B4NP2As (Pmm2) | SevenNet-l3i5+D3(BJ) (machine-learned potential) | volume: 15.0 Å^3/atom
VNiSi3 (Cmmm) | PBEsol+SOC | DOS within ~0.2 eV of EF: 0.582 states/eV per atom | largest single-site spin moment (m_max): 1.274 μB | max. abs. orbital moment on a single atom: 0.016 μB
TiMn4Al (F-43m), -3% biaxial strain in the (111) plane | vdW-DF-cx | DOS within ~0.2 eV of EF: 1.216 states/eV per atom | elastic strain energy: 25.53 meV per atom | mean biaxial stress (tension positive): -11.73 GPa
In4GaN2As3 (Cm) | LDA (remark: doubtful: it includes the strain energy of another functional's geometry) | E_form: -0.14 eV atom⁻¹
SnPtTe4 (Imma) | r²SCAN | density: 7.149 g/cm³ | average nearest-neighbor distance: 2.747 Å | a-axis lattice constant: 8.071 Å | lattice parameter b: 8.304 Å | unit cell dimension c: 11.43 Å | avg. NN distance at the Te site (3 neighbors): 2.825 Å
Sr3MnN3 (P6_3/m), spins ferromagnetic | PBEsol | DOS within ~0.4 eV of EF: 0.468 states/eV per atom | spin polarization P close to the Fermi level: 54.26 % | largest single-site spin moment (m_max): 0.988 μB
GeTa2C2Sn (I-4m2) | vdW-DF-cx | DOS within ~0.2 eV of EF: 0.819 states/eV per atom
Mn7Ru (Im-3m) | r²SCAN (remark: doubtful) | volume: 15.0 Å^3/atom
CO2 (P42/mnm) | HSE06+D3 (remark: doubtful: two programs disagree under rVV10) | a-axis lattice constant: 4.346 Å
InGaAl3P5 (R3m), +1.2% biaxial strain in the (0001) plane | r²SCAN | strain perpendicular to the (0001) plane: -0.585 %
Ag5Au2 (I4/mmm) | r2SCAN+SOC | volume: 17.3 Å^3/atom
HfZrSnS3Se3 (Cm) | HSE06+D3(BJ) | theoretical energy band gap: 1.09 eV
PdSn6 (P4/mmm) | LDA+SOC (remark: doubtful) | DOS within ~0.2 eV of EF: 0.379 states/eV per atom
Ti2NbAl5 (I4/mmm) | r²SCAN | DOS within ~0.2 eV of EF: 0.570 states/eV per atom
Bi2O2Se (I4/mmm), -1.5% uniaxial strain along [100] | HSE06 | theoretical energy band gap: 1.10 eV
Mg2BeCd2HgTe6 (Pm) | PBE0 | theoretical direct gap Eg,dir: 2.572 eV
CrHfCN (Imma) | r²SCAN | density: 9.847 g/cm³ | average nearest-neighbor distance: 2.160 Å
TaCo (P4/nmm) | BLYP (remark: doubtful) | volume: 14.9 Å^3/atom
Ga2In4AsSb5 (Pmm2) | PBEsol | G_Hill: 23.08 GPa | Hill Young's modulus EH: 59.47 GPa | Voigt-Reuss-Hill Poisson ratio ν_VRH: 0.288 | Vickers hardness (empirical model): 3.485 GPa | polycrystalline longitudinal sound velocity: 3.708 km s⁻¹ | vt (polycrystal): 2.022 km s⁻¹
Rb2SI4 (I4/mmm) | LDA (remark: doubtful) | mh* (harmonic average over directions): 4.132 m_0
PbLa2Nb2O9 (I4/mmm) | MACE-MPA-0 (machine-learned potential) | wavenumber of the lowest-lying optical phonon at the Brillouin zone centre (negative if imaginary): -130.2 cm^-1
CsBrF2 (R-3m) | r²SCAN | c11: 20.84 GPa | c12: 13.38 GPa | c13: 11.08 GPa | c33: 11.98 GPa | c44: -0.46 GPa
KBa2O6Br (R-3) | r²SCAN | volume: 15.1 Å^3/atom
HfInSn (Cmcm) | PET-MAD-S 1.6 (machine-learned potential) | volume: 22.2 Å^3/atom